## Zr3Zn3N in #227
r2SCAN results
hyperbolic window width ΔE: 0.00 eV
C* value in CIELAB colour space: 13
CIE 1976 lightness (L*): 74.9
redness (a*): -2
b* color value (+ yellow, − blue): 13
minimum ħω_p over polarizations: 1.92 eV

## BiSc4Te3 in #166
r2SCAN results
hyperbolic window width ΔE: 0.00 eV
C* value in CIELAB colour space: 4
CIE 1976 lightness (L*): 60
redness (a*): 4
b* color value (+ yellow, − blue): -2
minimum ħω_p over polarizations: 3.54 eV

## Ca3LaIn4 in #166
r2SCAN+rVV10 results
hyperbolic window width ΔE: 0.00 eV
C* value in CIELAB colour space: 1
CIE 1976 lightness (L*): 83
redness (a*): -1
b* color value (+ yellow, − blue): -1
minimum ħω_p over polarizations: 4.31 eV

## Pd2InTe in #14
r2SCAN results
hyperbolic window width ΔE: 0.00 eV
C* value in CIELAB colour space: 4.2
CIE 1976 lightness (L*): 77
redness (a*): 1
b* color value (+ yellow, − blue): 4
minimum ħω_p over polarizations: 2.48 eV